Simulation summary

crystal, symmetry, system, method, remark, result
TiNbW₂N₄, No. 38, "neutral native nitrogen interstitial (Nᵢ), 24-site supercell", PBEsol+DMFT, -, largest screened d-shell local moment in the paramagnetic phase 0.054 μB; largest instantaneous d-shell magnetic moment 1.593 μB
Mo₂V₂S₃Te₅, No. 156, -, PBEsol+DMFT, -, largest screened d-shell local moment in the paramagnetic phase 0.756 μB; largest instantaneous d-shell magnetic moment 2.007 μB
LaRhSi2, P21/m, "(010) surface, 8.2 Å film", PBEsol+DMFT, -, largest screened d-shell local moment in the paramagnetic phase 0.076 μB; largest instantaneous d-shell magnetic moment 1.178 μB; effective mass enhancement 1.032
Sr₃MnN₃(0001), No. 176, 7.8 Å thick, PBEsol+DMFT, -, largest screened d-shell local moment in the paramagnetic phase 2.002 μB; largest instantaneous d-shell magnetic moment 2.464 μB
CaRuIrSi₂(100), No. 119, 4.1 Å thick, PBEsol+DMFT, -, largest screened d-shell local moment in the paramagnetic phase 0.153 μB; largest instantaneous d-shell magnetic moment 1.427 μB; effective mass enhancement 1.110
MnNi₅, -, "(10-10)-cut slab, ~7 Å thick ({11-20} of the parent hexagonal lattice), outermost Ni replaced by Pt", PBEsol+DMFT, -, largest screened d-shell local moment in the paramagnetic phase 3.639 μB; largest instantaneous d-shell magnetic moment 3.790 μB
CrRuIrGa(110), No. 216, 4.2 Å thick, PBEsol+DMFT, not the ground state, largest screened d-shell local moment in the paramagnetic phase 0.923 μB; largest instantaneous d-shell magnetic moment 2.207 μB; effective mass enhancement 1.552
Fe₄Pt₅Pd, No. 123, "nickel-for-iron substitution (Ni_Fe) (site 2 of 2), doped with 12.5% nickel", PBEsol+DMFT, -, largest screened d-shell local moment in the paramagnetic phase 2.777 μB; largest instantaneous d-shell magnetic moment 2.945 μB